DFT results

CH3C(C)CH(ads) → CH3C(C)C(ads) + H(ads) on the Ru(10-15) surface; rev-vdW-DF2 (remark: not checked against measurements); surface reaction energy ΔE, each adsorbate in its own cell 0.31 eV
reaction CHCHCHCHCHC* → CHCHCHC* + C2H2* on Al-terminated γ-TiAl(110); optB88-vdW//rev-vdW-DF2 (remark: not checked against measurements); surface reaction energy ΔE, each adsorbate in its own cell -0.64 eV
hydroxylated α-Al2O3 substrate, (0001) face, bridging OH site density 15.3 nm⁻², reaction O-H* + Hf(NEtMe)4 → O-Hf(NEtMe)3* + HNEtMe (first ligand exchange), 1.37 nm² cell; HSE06-D3(BJ)//r2SCAN+rVV10 (remark: not checked against measurements; other bonds change too); reaction energy after desorption of the gaseous product, relative to the separated reactants -2.02 eV
the reaction NH2* → NH* + H* on Rh(111) precovered with 6.0 NH per nm², 1.01 nm² cell; rev-vdW-DF2 (remark: not checked against measurements); surface reaction energy ΔE, each adsorbate in its own cell 0.05 eV
amorphous MgAl2O4, reaction Mg-O + H2O → Mg-OH + H-O of one molecule with one Mg-O bond, mean over 3 typical bonds; r2SCAN+rVV10 (remark: this method missed its lab check on reaction energies; a learned potential made the glass; the search is unsure in glasses with a metal; at some sites the attacked bond doesn't fully break); product-state energy with the free molecule plus empty glass as the zero of energy (negative = more stable) 0.53 eV
CH2CHO(ads) → CH2CO(ads) + H(ads) on the Cu(111) surface; optB88-vdW//rev-vdW-DF2 (remark: not checked against measurements); surface reaction energy ΔE, each adsorbate in its own cell 0.73 eV
the reaction SiH3Cl* → SiH2Cl* + H* on Si-terminated C49-TiSi2(021) (axes a < c < b); rev-vdW-DF2 (remark: not checked against measurements); surface reaction energy ΔE, each adsorbate in its own cell -0.99 eV
the reaction SiBr2Cl2* → SiBr2Cl* + Cl* on Si-terminated TiSi(210) (axes b < c < a); r2SCAN+rVV10//rev-vdW-DF2 (remark: not checked against measurements); surface reaction energy ΔE, each adsorbate in its own cell -1.73 eV